First-principles data

Compound; Space group; Case; Functional; Remark; ²⁷Al Fermi contact coupling A_iso [MHz]; ²⁷Al dipolar hyperfine coupling b (A∥ = a_iso + 2b) [MHz]
alpha-Al2O3; R-3c; F on O's site next to Zn on Al's site, charge -1, spin 1/2, about C1 symmetry, nucleus: Al with 5 O at 1.81 to 2.02 Å and 1 F at 2.10 Å, 2.84 Å from the atom with the most spin; PBEsol on HSE06 geometries; "this charge is never the stable one; the isotropic part lacks core polarization"; 66.8; 3.43
wurtzite AlN; P63mc; zinc on the aluminum site neighboring zinc on the aluminum site, charge 0, spin 1, about Cs symmetry, nucleus: Al with 4 N at 1.87 to 1.90 Å, 1.87 Å from the atom with the most spin, mean of 2 alike; PBEsol on HSE06 geometries; "not a gapped ground state in this method; sensitive to the k-mesh; the isotropic part lacks core polarization"; -9.87; 0.62